Computed values

Calculations on Al in place of Hf paired with a vacancy of O at the 180° domain wall on (100) in polar orthorhombic (Pca21) HfO2 (with the tetragonal pattern reversed and the polar layers in register, charge +1, defect at (0, 0, 0) and (0.25, -0.25, 0.25) of the non-polar parent's cell, 3-fold O site, one defect per 51 Å² of wall, wall moving with oxygen crossing the cation plane) with LDA on r2SCAN+rVV10 geometries (remark: not checked against measurements; the defect changes its form as the wall passes; a layer can be half reversed, so the wall's places are only nominal; the wall slides freely from some places; uncorrected for its images' field, which can attract the wall) yield an overall DW propagation barrier across the defect site (easier direction) of 1.100 eV and an overall DW propagation barrier across the defect site (harder direction) of 1.287 eV.